* InTi₃N (Cmcm): r²SCAN magnetization M 0.00 μ_B/atom
* Os2TiAl (P4/mmm), (103) surface: r²SCAN electron work function 4.56 eV
* Co₄Mn₂HfSi (P4/mmm): phonons alone in PBEsol, with the spins held in order, at 300 K ρ_ph(300 K) 29.56 μΩ cm
* Pb₂InLi (P4/mmm), spin-orbit: if heavy: Eliashberg theory (on r2SCAN's linear response, with PBEsol's spin-orbit correction) intrinsic coherence length ξ_0 (r²SCAN, SOC-corrected where applicable) 90 nm, relative spread of the superconducting gap over the Fermi surface (r2SCAN, with any SOC correction) 21 %, product λ⟨ω²⟩ of EPC constant and mean square phonon frequency in r2SCAN, with any SOC correction 76 meV²
* BaB₂N₂F₂ (P3̄): r2SCAN+rVV10 magnetization M 0.00 μ_B/atom
* Pd₃Fe₃Mn₂ (P4̄m2): r²SCAN bulk modulus K 154 GPa
* Th₂SBr₂ (R3̄m): r2SCAN+rVV10 bulk modulus K 36 GPa
* PdNi₂Fe (P4/mmm): r²SCAN calculated bandgap 0.00 eV
* CdPd₆Rh₄Si₅ (Pm): GGA-PBEsol bulk modulus K 183 GPa
* (210) CuTiGe surface (Pnma): r2SCAN+rVV10 surface energy γ 1.72 J/m^2
* Pr4BiPdTe3 (R3m), (10-11) surface: r2SCAN+rVV10 surface energy γ 0.64 J/m^2
* V₂Mg₃O₈ (Cmce): HSE calculated bandgap 5.10 eV [experimental value: optical gap 3.85 eV (fundamental absorption boundary, optical absorption)]